DFT results

tetragonal Co3MnSe4 in #115 / r2SCAN+rVV10 / cell volume per atom 21.7 Å³ per atom
ZrNb2N2 in P63/mmc, (10-10) surface / DFT-r2SCAN / WF 3.70 eV
hexagonal Mg2RhAs in #194 / DFT-r2SCAN / enthalpy of formation -0.53 eV atom⁻¹
monoclinic Cu8Al4CrGeO14 in #8 / r2SCAN+U / cell volume per atom 10.4 Å³ per atom
tetragonal Fe6Al2C in #139 / DFT-r2SCAN / largest site-resolved magnetic moment 2.38 μ_B / net magnetization 1.53 T / Fermi-level spin polarization magnitude 51 % / FM stabilisation energy against the most favourable competing order 20 meV per magnetic atom
triclinic TcAs4 in #2, (11-1) surface / DFT-r2SCAN / E_surf 0.77 J m-2
orthorhombic Cu4PtO5 in #66 / r2SCAN+U+rVV10 / shear modulus 35 GPa / Young modulus 99 GPa
Ni3RuSb3 in P21/m / r2SCAN+rVV10 / total magnetic moment per atom 0.00 μ_B/atom
monoclinic GeRu2O5 in #4 / DFT-r2SCAN / total magnetic moment per atom 0.03 μ_B/atom
tetragonal Pb2TiO6 in #136, wavelength: 450, thickness: 1000, diameter: 30, bias: 2, gap: HSE06, bands: semilocal / HSE06, with r2SCAN's spin-orbit correction / theoretical band gap energy Eg of the photodiode material 2.41 eV
monoclinic OsSb2O7 in #14 / r2SCAN+rVV10 / D_calc 8.11 g cm⁻³ / E_coh 4.79 eV atom⁻¹
orthorhombic BaZnSbTe4 in #64 / DFT-r2SCAN / total magnetic moment per atom 0.00 μ_B/atom
tetragonal Ta2VN4 in #119 / DFT-r2SCAN / cell volume per atom 10.1 Å³ per atom
Lu2BeO4 in I-42d / DFT-r2SCAN / shear modulus 80 GPa / Young modulus 207 GPa
HfTaCo2 in Fm-3m, (110) surface / DFT-r2SCAN / WF 4.22 eV
YCuO2 in P4/mmm / DFT-r2SCAN / shear modulus 59 GPa / Young modulus 158 GPa
cubic Ni4Si7C in #215 / DFT-r2SCAN / cell volume per atom 12.4 Å³ per atom
Co3Rh2Pt in Cmcm / DFT-r2SCAN / cell volume per atom 12.9 Å³ per atom
orthorhombic MgAl2Se4 in #62 / DFT-HSE06 / theoretical minimum vertical gap between the valence and conduction bands 3.13 eV / theoretical Eg^SOC 3.01 eV
trigonal Ti8TaTlSi2C6 in #164 / DFT-r2SCAN / cell volume per atom 12.6 Å³ per atom
rhombohedral CaPbO3 in #161 / DFT-r2SCAN / total magnetic moment per atom 0.00 μ_B/atom
monoclinic Ca2PtGeP4 in #10 / DFT-r2SCAN / D_calc 4.34 g cm⁻³ / E_compound − E_competing phases 349 meV per atom / E_coh 4.01 eV atom⁻¹ / total DOS at the Fermi energy 0.36 per eV per atom
YBiSnO6 in P-31c / r2SCAN+rVV10 / cell volume per atom 13.6 Å³ per atom
Cu2InGaS4 in I-42m / DFT-r2SCAN / enthalpy of formation -0.67 eV atom⁻¹